Q: What does MS-B86bl give for fcc elemental iron (under uniaxial strain of -1% in the [110] direction)?
A: The magnetic moment is 2.66 μ_B/atom.
Experimentally, Fe (fcc, Fm-3m) has a saturation moment per atom of 2.5 μB (film, metastable fcc, epitaxial, high-spin, lattice constant 3.65 A).

Q: What does PBEsol+SOC give for MnCoC2 (Pm)?
A: The magnetic moment is 0.67 μ_B/atom.

Task: estimate the WC result for Co5Ni3 (Cmmm).
Answer: magnetic moment 1.28 μ_B/atom

Task: estimate the PBEsol result for an ultrathin sheet of vanadium(III) oxide chloride.
Answer: magnetic moment 0.67 μ_B/atom

Task: estimate the r2SCAN result for D019 Fe3Ga (P63/mmc) (-3% (0001) biaxial strain, out-of-plane dimension fixed).
Answer: magnetic moment 1.74 μ_B/atom

Q: What does SCAN+rVV10 give for FePd2Ni (P2/m)?
A: The magnetic moment is 1.17 μ_B/atom.

Q: What does PBEsol+SOC give for LiMnC2O6 (R-3)?
A: The magnetic moment is 0.40 μ_B/atom.

Task: estimate the r2SCAN result for CaMnF6 (R-3).
Answer: magnetic moment 0.38 μ_B/atom

Q: What does r2SCAN give for La2CoCrO6 (R-3)?
A: The magnetic moment is 0.30 μ_B/atom.

Q: What does HSE06 give for AgTlCoCl4 (I-4) (spins up-up-down)?
A: The magnetic moment is 0.14 μ_B/atom.

Q: What does WC give for Ca2Co2Cu (Immm)?
A: The magnetic moment is 0.33 μ_B/atom.

Q: What does r2SCAN give for ZnMoF6 (P4/mmm) (P4/mmm configuration, 67% heteroatomic pairs)?
A: The magnetic moment is 0.25 μ_B/atom.

Q: What does PBEsol give for Zr4Co3NiSi4 (I-42m) ((001)-plane biaxial strain: +0.5%) (remark: doubtful: the smearing may have much effect on the result)?
A: The magnetic moment is 0.21 μ_B/atom.

Task: estimate the r2SCAN result for H2V2O5 (C2/m) ((001)-plane biaxial strain: -1.2%).
Answer: magnetic moment 0.22 μ_B/atom

Task: estimate the PBEsol result for MgCrMoO6 (Cm).
Answer: magnetic moment 0.22 μ_B/atom

Task: estimate the r2SCAN result for Nb2MnSe4 (C2/m) (spins ferromagnetic).
Answer: magnetic moment 0.63 μ_B/atom

Task: estimate the PBEsol result for ZnNi3 (I4/mmm) (fixed NbNi3 cell).
Answer: magnetic moment 0.30 μ_B/atom

Task: estimate the PBEsol result for FePd4Zn (P4/mmm) (remark: not the ground state).
Answer: magnetic moment 0.00 μ_B/atom

Q: What does r²SCAN+rVV10 give for an ultrathin sheet of iron(III) chloride (remark: not the ground state)?
A: The magnetic moment is 1.25 μ_B/atom.

Task: estimate the r²SCAN+D3(BJ) result for V2Hf2S5Se3 (Pm).
Answer: magnetic moment 0.18 μ_B/atom

Task: estimate the PBEsol result for D03 triiron aluminide.
Answer: magnetic moment 1.46 μ_B/atom
As measured, Fe3Al (Fm-3m) has a saturation moment per atom of 1.3 μB.

Task: estimate the AM05 result for melilite-type Sr2MnGe2OS6 (AFM, alternating (100) planes).
Answer: magnetic moment 0.00 μ_B/atom

Task: estimate the r2SCAN result for vanadium(IV) oxide (Fm-3m).
Answer: magnetic moment 0.33 μ_B/atom

Task: estimate the r2SCAN result for Ce2Ir3PdSi4 (P-4m2) (pressurized to 2.5 GPa).
Answer: magnetic moment 0.14 μ_B/atom

Q: What does PBEsol give for PdF2-type cobalt difluoride (moments at tetrahedral angles)?
A: The magnetic moment is 0.00 μ_B/atom.

Q: What does PBEsol give for MnNi2Ga (P4/mmm)?
A: The magnetic moment is 1.06 μ_B/atom.
Experiment gives MnNi2Ga (phase not stated) a saturation moment per atom of 1.04 μB (ground-state moment).

Q: What does r2SCAN give for CrAu5 (Pm)?
A: The magnetic moment is 0.00 μ_B/atom.

Q: What does HSE06 give for FeCo3N (Pm-3m) (-1.2% uniaxial strain along [110])?
A: The magnetic moment is 1.60 μ_B/atom.

Task: estimate the r2SCAN result for LiMnZrS4 (Imma).
Answer: magnetic moment 0.57 μ_B/atom

Q: What does rev-vdW-DF2 give for CoNiCl6 (P-31m) (uniaxially strained by +3% along [0001], zero transverse strain)?
A: The magnetic moment is 0.12 μ_B/atom.

Q: What does PBEsol+SOC give for MnCo4Al2In (Pmmm)?
A: The magnetic moment is 0.59 μ_B/atom.

Task: estimate the r2SCAN result for Fe7Co5PtNi (P4mm) (pressurized to 10 GPa).
Answer: magnetic moment 2.20 μ_B/atom